First-principles data

At the DFT-r2SCAN level, Ti3Zn (I4/mmm) shows a volume of 16.1 Å³ per atom.